DFT results

According to ωB97M-V//ωB97X-D3(BJ), gaseous GeCl(OH)2 (name: chlorodihydroxogermanium) has a Ge 4s character of the excess-electron orbital in the relaxed anion of 29 %, a Ge 4p character of the excess-electron orbital in the relaxed anion of 26 %, an O 2p character of the excess-electron orbital in the relaxed anion of 22 %, a Cl 3p character of the excess-electron orbital in the relaxed anion of 17 % and a r_rms of the extra electron's orbital in the relaxed anion of 1.9 angstrom.

According to ωB97M-V//ωB97X-D3(BJ), gaseous GeF3Cl (name: chlorotrifluorogermane) has a Ge 4s character of the excess-electron orbital in the relaxed anion of 36 %, a Cl 3p character of the excess-electron orbital in the relaxed anion of 25 %, a F 2p character of the excess-electron orbital in the relaxed anion of 19 %, a Ge 4p character of the excess-electron orbital in the relaxed anion of 14 %, a weight of the relaxed anion's excess-electron orbital outside the span of the occupied free-atom shells of 4 % and a r_rms of the extra electron's orbital in the relaxed anion of 1.9 angstrom.

According to ωB97M-V//ωB97X-D3(BJ), gaseous GeF(OH)2 (name: fluorodihydroxogermanium) has a Ge 4s character of the excess-electron orbital in the relaxed anion of 32 %, a Ge 4p character of the excess-electron orbital in the relaxed anion of 27 %, an O 2p character of the excess-electron orbital in the relaxed anion of 26 %, a F 2p character of the excess-electron orbital in the relaxed anion of 7 % and a r_rms of the extra electron's orbital in the relaxed anion of 1.8 angstrom.